When wurtzite GaN with La on 8.33% of the cation sites ((0001) film at +2% biaxial strain, one quasi-random Ga44La4N48 cell, lowest unconstrained path found for polarization reversal in 48 formula units) is calculated with PBEsol (remark: not checked against measurements), the switching barrier is 76.8 meV per formula unit.

When [AgI(H₂O)] in water (linear, spin multiplicity 1) is calculated with B3LYP-D4/C-PCM with no outer waters, the O-H bond length of the most positive H is 0.972 Å, the zero-point energy is 64.4 kJ/mol and the coordination number of Ag is 2.

When solid Hf(C13H14)(OMe)(Me) (C13H14 has SMILES CC(C)(c1ccc[cH-]1)c1ccc[cH-]1) (molecular solid, space group: P21/c, formula units per primitive cell: 4, packing: hypothetical, from the Zr analog) is calculated with r2SCAN-D4//rev-vdW-DF2 (remark: the same calculation in rev-vdW-DF2 missed its lab check on differences between like compounds; melting and decomposition are ignored; this method overstates metal-organics' vapor pressures, on average over tenfold), the log10 of the vapor pressure in Pa (25 °C) is 0.4, the log10 of the vapor pressure in Pa (75 °C) is 2.7, the log10 of the vapor pressure in Pa (125 °C) is 4.4, the log10 of the vapor pressure in Pa (175 °C) is 5.8 and the sublimation temperature at a vapor pressure of 1 Torr is 334 K.

We ran rev-vdW-DF2 on NH3 adsorbed on Ru(0001) precovered with 1.9 (EtCp) per nm² (1.59 nm² cell) and found that its net Bader charge on the adsorbate is 0.11 e, its work function change on adsorption is -0.24 eV and its highest harmonic wavenumber of the adsorbate is 3439 cm-1.

We ran rev-vdW-DF2 on the reaction CH3CCHCC* → CH3CCH* + C2* on Mo(321) (remark: this method missed its lab check; the barrier may be far too high, as the path may not begin at the reactant's lowest pose) and found that its activation barrier from the adsorbed reactant is 0.70 eV.

When N in place of one Si atom in the top plane of the Si-terminated PtSi(011) surface (axes b < a < c, N relaxes off the site) is calculated with RPBE on rescaled rev-vdW-DF2 geometries (remark: the same calculation in rev-vdW-DF2 missed its lab check on pure metals; reference state: a whole plane shifted sideways, so it may depend on the slab's size), the segregation energy (from the like site 5.1 Å deep, negative if this site is favored) is -0.60 eV.

We ran transition-state theory on optB88-vdW//r2SCAN+rVV10 on the reaction O-[C3H9Si]* + Hf(NMe2)4 → O-Hf(NMe2)3* + [C3H9Si]NMe2 (Hf(NMe2)4 = tetrakis(dimethylamido)hafnium) at a full inhibitor layer of (dimethylamino)trimethylsilane (bound by SiMe3(NMe2) + H* → SiC3H9* + C2H7N; 3.4 per nm²), less one molecule per cell, on amorphous InGaZnO₄ with 6.9 OH per 100 Å² of surface (A = 1.16 nm², P = 10 Pa) (remark: not checked against measurements; one patch of a glass that a learned potential made; the slab has a lower form; with estimated vibrations) and found that its log10 of the net rate per site in s⁻¹, ignoring competing reactions (150 °C) is -25.7, its log10 of the net rate per site in s⁻¹, ignoring competing reactions (250 °C) is -22.0 and its log10 of the net rate per site in s⁻¹, ignoring competing reactions (350 °C) is -19.6.

When the band of the Si-H stretch of SiH bonded to three N (9 modes per cell) on β-Si3N4(0001) with 6.0 Si-H and 6.0 NH per nm² (1.5 nm² cell) is calculated with rev-vdW-DF2, the mean length of the stretching bonds is 1.490 Å.